Calculated properties

gaseous SiF2(hmds), name: (bis(trimethylsilyl)amido)difluorosilicon; ωB97M-V//ωB97X-D3(BJ) (remark: not checked against measurements); adiabatic ionization energy (rearranged cation): 5.23 eV
Rh(111) (clean surface), ordered monolayer of the amine C18H39N (R-NH2 → RNH2*, R = octadecyl), 4.6 molecules per nm², 2 per cell; r²SCAN+rVV10 on rev-vdW-DF2 geometries (remark: this kind of calculation missed its lab check; such changes were mostly too negative); overlayer-induced change in work function ΔW: -3.16 eV
Sn–O bond cleavage in Sn(OH)3-OSn(OH)3 (a cluster model of SnO2) by H3PO4 in aqueous solution, 2 further explicit waters, etchant at 1 mol/L, a path on which the metal first binds the new group; ωB97M-V/SMD//B3LYP-D4 (remark: this method missed its lab check; includes the metal's uptake of water; the metal may hold too few waters; forms with a further bridge, which can be much lower, were left out); electronic energy ΔE of the prereaction complex referenced to the free reactants: -140.4 kJ mol⁻¹; ΔE_elec of TS1 (Sn–O formation, H transfer) vs. separated reactants: -122.8 kJ mol⁻¹; electronic energy of the 1st intermediate (target bond intact, non-water ligand added to the metal) minus the sum of the electronic energies of the isolated reactants: -171.2 kJ mol⁻¹; electronic energy of the second reaction intermediate referenced to the free reactants (before bond cleavage, metal bearing a new non-water ligand): -196.1 kJ mol⁻¹; electronic energy of the post-reactive complex measured from the reactants at infinite separation: -146.5 kJ mol⁻¹
amorphous In-Zn-O with In:Zn = 2:1, In atom (bonded to 6 O; 3.60 Å from the defect) at interstitial H (charge -1; as a hydroxyl; nearest metals Zn at 2.3 Å, Zn at 2.4 Å, Zn at 2.7 Å, In at 2.7 Å and In at 3.0 Å); LAK on r²SCAN geometries (remark: such values missed their lab check, which had only other elements; a learned potential made the glass; it may ionize in a larger cell; metals trap two of the electrons, and in HSE06 such forms are almost never as stable as charge +1); quadrupole coupling constant C_Q of ¹¹⁵In: 212 MHz
bare β-Ga2O3(010), surface O atom (bonded to Ga, and to Si of the adsorbate; 1.1 Å above the adsorbate-free surface's top heavy atom) beside reacted SiCl4 (split into Cl2Si (on O) and 2 × Cl (on Ga)), coverage 0.73 per nm²; PBEsol ΔSCF on r²SCAN+rVV10 geometries (remark: its lab check passed, but had no case like this; the surface is metastable, as it has a lower form; other products may be lower); EB(O 1s) (adsorbate-free surface E_vac = 0, calibrated to one experimental line): 537.15 eV; O 1s core-level shift with respect to the substrate line: 0.73 eV
homogeneous gas reaction in which MoF5 and SiH2Cl2 swap ligands to yield MoHF4 and SiHCl2F; CCSD(T)//ωB97X-D3(BJ) (remark: not checked against measurements); enthalpy change from reactants to products at 298 K: -62.8 kJ mol⁻¹
α-cristobalite SiO2(101) with a single-silanol surface concentration of 4.9 × 10¹⁴ cm⁻², reaction O-Ga(NMe2)2* + NH3 → O-Ga(NH2)(NMe2)* + HNMe2 (co-reactant's ligand exchange; following O-H* + Ga(NMe2)3 → O-Ga(NMe2)2* + HNMe2; the grafted Ga is bonded to one O and one OH of the surface), 1.63 nm² cell; r²SCAN+rVV10 (remark: this method missed its lab check on barriers; a barrierless path may exist; a higher saddle may lie on the way; the saddle covers only a later part of the step); transition-state energy above the adsorbed reactants: 0.12 eV; energy of the transition state with respect to the infinitely separated reactants: -0.73 eV
InGaZnO4 (amorphous, quench rate = 3 K/ps), Zn atom (bonded to 5 O; 3.53 Å from the defect) at an O vacancy holding one H (charge +1; as H on metal; the missing O was bonded to 2 In and 2 Zn; nearest metals Zn at 1.9 Å, In at 2.0 Å, Zn at 2.3 Å, In at 2.4 Å and Ga at 3.4 Å); HSE06 on r²SCAN geometries (remark: such values missed their lab check; a learned potential made the glass); zinc-67 quadrupolar coupling C_Q: 17.9 MHz
SiC (4H polytype, (11-20) face, H-covered), reaction Al(CH3)3(g) + H* → Al(CH3)2* + CH4(g) (exchange with a surface group; the two bonds swap partners) at a surface Si atom, 1.07 nm² cell; transition-state theory on HSE06-D3(BJ)//r²SCAN+rVV10 with a ωB97M-V cluster correction (remark: not checked against measurements); log_10 r for barrier crossing from the gas phase (r in s⁻¹ per unoccupied site, p = 1 Torr, T = 1100 °C): -3.7; log_10 r for barrier crossing from the gas phase (r in s⁻¹ per unoccupied site, p = 1 Torr, T = 1350 °C): -2.9; log_10 r for barrier crossing from the gas phase (r in s⁻¹ per unoccupied site, p = 1 Torr, T = 1600 °C): -2.2; log10(kf/s⁻¹) at 1100 °C starting from the adsorbed pre-reaction complex: 5.2; log10(kf/s⁻¹) at 1350 °C starting from the adsorbed pre-reaction complex: 6.3; log10(kf/s⁻¹) at 1600 °C starting from the adsorbed pre-reaction complex: 7.1
HfB2 (space group P6/mmm), dissolved Mo, rich limits set by the pure elements or spontaneous vacancies, ignoring other compounds; PBEsol on r²SCAN geometries (remark: the same calculation in r2SCAN missed its lab check; may not be converged with the cell's size; this route is in doubt); activation energy for Hf-vacancy-mediated diffusion at equilibrium under Hf-rich conditions, referenced to the most stable site: 11.44 eV; equilibrium activation energy Q for diffusion via Hf vacancies in the B-rich limit, measured from its lowest-energy site: 8.20 eV
elementary step ZrHF3* → ZrF3* + H* on D0₂₃-type ZrAl3(110) with Al termination; harmonic transition-state theory on r²SCAN+rVV10//rev-vdW-DF2 (remark: the same calculation in rev-vdW-DF2 missed its lab check on barriers); base-10 logarithm of the forward reaction rate constant in s⁻¹ at 200 °C: 5.8; base-10 logarithm of the forward reaction rate constant in s⁻¹ at 300 °C: 7.2; base-10 logarithm of the forward reaction rate constant in s⁻¹ at 400 °C: 8.3; log10 kb (s⁻¹ per site, unit coverages) at 300 °C: 11.3
alpha-Al2O3 (space group R-3c), complex formed by a silicon-on-aluminum substitution and a zinc-on-aluminum substitution, charge +1, spin 1/2, about C1 symmetry, nucleus: Zn with 6 O at 1.92 to 2.24 Å, part of the defect, 2.07 Å from the atom with the most spin; DD-PBE0 on HSE06 geometries; eQV_zz/h (⁶⁷Zn): -32.1 MHz; net spin within the atom's Voronoi cell: 0.134 electrons
amorphous In-Zn-O with In:Zn = 5:1, O atom (bonded to 4 In; 3.52 Å from the defect) at interstitial H (charge -1; as a hydroxyl; nearest metals Zn at 2.4 Å, In at 2.6 Å, In at 2.6 Å, In at 2.7 Å and In at 2.9 Å); LAK on r²SCAN geometries (remark: such values missed their lab check; a learned potential made the glass; metals trap two of the electrons, and in HSE06 such forms are almost never as stable as charge +1; includes a lasting rearrangement of the glass); electric quadrupole coupling constant C_Q of the O-17 nucleus: 2.94 MHz
ZrO2 in non-crystalline form, reaction Zr-O + CH3OH → Zr-OCH3 + H-O of one molecule with one Zr-O bond, at one 2.01 Å bond picked for a low transition state, with the attacked Zr bonded to 7 O, and the leaving O to 2 Zr at an angle of 150° to the bond; r²SCAN on r²SCAN+rVV10 geometries (remark: the same calculation in r2SCAN+rVV10 missed its lab check on reaction energies; a learned potential made the glass; other bonds change too; the search is unsure in glasses with a metal; the molecule falls apart with no barrier; includes a lasting rearrangement of the glass); ΔE_rxn (vs. free molecule + empty glass, negative = favourable): 0.34 eV
F-43m ZnTe with [Cu_Zn] = 1.1×10²¹ cm⁻³ (6.25% of Zn sites), periodic array of neutral dopants, at the undoped r2SCAN+rVV10 lattice, no spin-orbit coupling; HSE06 on r²SCAN geometries (remark: this method missed its lab check); computed doping-induced band gap change between the host-like band edges: -0.117 eV
reaction iPr-amd* → CH3CH(CH3)NC(CH2)NCH(CH3)CH3* + H* on Al/Cu-terminated η2-CuAl(001) (axes b < c < a), iPr-amd: N,N'-diisopropylacetamidinate; rev-vdW-DF2 (remark: this method missed its lab check); activation barrier relative to the adsorbed reactant: 1.44 eV
bare Ta(110), surface Ta atom (bonded to 10 Ta, and to F of the adsorbate; 0.1 Å above the adsorbate-free surface's top heavy atom; one of 4 alike) beside reacted XeF2 (split into Xe (with no bond to the surface) and 2 × F (on Ta)), coverage 0.81 per nm²; r²SCAN+rVV10 (remark: other products may be lower); smallest bond length d(Ta–Ta): 2.78 Å; longest Ta-Ta bond distance: 3.31 Å; length of the Ta-F bond to the adsorbed species: 2.31 Å
CC(O)CC(O)O_ads on iridium (100); rev-vdW-DF2; shortest adsorbate-to-substrate C–Ir bond distance: 1.93 Å; shortest adsorbate-to-substrate O–Ir bond distance: 2.10 Å; maximum C-C bond length within the adsorbate: 1.53 Å; maximum C–O bond distance in the adsorbate: 1.44 Å
reaction Ru(dmbd)(CO)3* → Ru(dmbd)(CO)2* + CO* on Ru(10-15) precovered with 11.8 H per nm², 1.69 nm² cell, dmbd: 2,3-dimethylbutadiene; harmonic transition-state theory on rev-vdW-DF2 (remark: this method missed its lab check on clean surfaces' barriers; may be too fast, as any rise to the separated fragments isn't counted); log10 of the reactive sticking probability at 300 °C, assuming no blocking by the layer: 0.0
C (space group Fd-3m), complex formed by a monovacancy and interstitial hydrogen, net spin 0 μB at charge +1 and 1 μB at charge 0; HISS + one-dimensional multiphonon theory with HSE06 coupling (remark: may be a broken-symmetry spin state; from an extrapolated curve; other routes probably dominate; such values missed their lab check badly, and real capture can be far faster); σp(T = 300 K) for direct multiphonon capture of a hole at a defect of charge 0: 8.9e-16 cm²
polar orthorhombic HfO2 (space group Pca2_1), carbon-on-oxygen substitution, on the O site with 4 Hf neighbours at a mean 2.18 Å, net spin 0 μB at charge +4 and 1 μB at charge +3, in a metastable form at charge +3; DD-r²SCAN (remark: it has rearranged away from the named sites; such values missed their lab check); emission linewidth at 0 K for electron capture by the +4 charge state: 0.42 eV; photoluminescence linewidth at 0 K for recombination of a valence-band hole with the defect in charge state +3: 0.48 eV
H/Ge(110) surface, H-covered everywhere but the reaction site, reaction SbCl3(g) → SbCl2* + Cl* (dissociative adsorption) at two bonded surface atoms (bare Ge and bare Ge), 1.36 nm² cell; r²SCAN+rVV10; zero-point correction to E_ads before reaction: 0.01 eV; zero-point vibrational contribution to the energy of reaction, with the separated reactants as the zero of energy and the product as the final state: 0.03 eV
Si2Cl6 adsorbed on Co/Si-terminated CoSi(100) precovered with 1.9 (Cp) per nm², 1.56 nm² cell; optB88-vdW//rev-vdW-DF2 (remark: the same calculation in rev-vdW-DF2 missed its lab check on clean surfaces); Ead (negative = bound): -2.06 eV
zinc-blende SiGe (space group F-43m), P on Ge's site next to a vacancy of Ge, an ordered alloy, net spin 1 μB at charge 0 and 0 μB at charge -1; r²SCAN (remark: the same atoms are lower as another defect; it has rearranged away from the named sites); mass-weighted lattice relaxation ΔQ between the 0 and -1 charge states: 6.21 amu^½ Å; maximum atomic displacement between charge states 0 and -1: 0.65 Å
the gas-phase dissociative electron attachment e⁻ + SeH(NEt2) → Se(NEt2) + H⁻; CCSD(T)//ωB97X-D3(BJ) (remark: not checked against measurements); thermodynamic threshold energy at 0 K: 2.01 eV
polar orthorhombic (Pca21) HfO2 with Al on 12.5% of the cation sites and compensating vacancies on 3.12% of the O sites, (111) film at 0% biaxial strain, one quasi-random Hf28Al4O62 cell, uniform polarization reversal through the tetragonal structure; r²SCAN+rVV10 (remark: not checked against measurements; a more distorted form of the stress-free polar phase is lower; the tetragonal structure is distorted; the reversed state isn't stable); activation energy to reach the tetragonal phase: 16.1 meV per formula unit
gas-phase dissociative electron attachment e⁻ + SeMe(OSiMe3) → Se(OSiMe3) + CH3⁻; ωB97M-V//ωB97X-D3(BJ) (remark: not checked against measurements); thermodynamic threshold energy at 0 K: 2.50 eV
Si3 Ti5 (space group P6_3/mcm), zirconium-on-titanium substitution, the lowest of the inequivalent sites, rich limits set by the pure elements or spontaneous vacancies, ignoring other compounds; r²SCAN (remark: not checked against measurements); solution energy of Zr under Ti-rich conditions, relative to bulk Zr: -0.10 eV; solution energy of Zr under Si-rich conditions, relative to bulk Zr: -1.41 eV
the reaction SiH3N(CH3)2* → SiH2N(CH3)2* + H* on Ni/Si-terminated NiSi(111) precovered with 1.9 (EtCp) per nm², 1.54 nm² cell; RPBE//rev-vdW-DF2 (remark: the saddle has no imaginary mode on a rigid slab; the saddle is mainly another motion than the bond's breaking; the reactant is unbound in this method, so this means little); activation barrier relative to the adsorbed reactant: 0.17 eV
polar Pca2_1 Hf0.5Zr0.5O2(001) slab between the (110) faces of two molybdenum electrodes shorted together, 8 cation planes thick, ordered alloy, bcc Mo strained to fit the film, single domain, polarization counted from cubic fluorite, with Ge in place of all the outermost cations at its top interface, polarized toward the top interface; RPBE on r²SCAN+rVV10 geometries (remark: the same calculation in HSE06 missed its lab check; an interface reacted); Φn (P pointing away from the interface): 1.34 eV; electron SBH at the interface on the head side of the polarization vector: 0.92 eV; p-type SBH (polarization away from the interface): 2.78 eV; p-type Schottky barrier with polarisation pointing towards the interface: 3.20 eV
non-crystalline In–Ga–Zn oxide with [In]:[Ga]:[Zn] = 2:1:2, Zn atom (bonded to 4 O; 3.93 Å from the defect) at an O vacancy (charge 0; the missing O was bonded to 2 In and 2 Ga; nearest metals In at 1.9 Å, Ga at 2.1 Å, Ga at 2.2 Å, In at 2.4 Å and Zn at 2.9 Å); HSE06 on r²SCAN geometries (remark: such values missed their lab check; a learned potential made the glass; it may ionize in a larger cell; the sign means little, as η is near 1); zinc-67 quadrupolar coupling C_Q: 22.4 MHz
HCOOH(ads) → HCOO(ads) + H(ads) on Mo(110) at a C6H6 precoverage of 1.7 nm⁻², 1.75 nm² cell; harmonic transition-state theory on rev-vdW-DF2 (remark: this method missed its lab check on clean surfaces' barriers); base-10 logarithm of the forward reaction rate constant in s⁻¹ at 200 °C: 9.4; base-10 logarithm of the forward reaction rate constant in s⁻¹ at 300 °C: 10.0; base-10 logarithm of the forward reaction rate constant in s⁻¹ at 400 °C: 10.5; log10 kb (s⁻¹ per site, unit coverages) at 300 °C: -1.4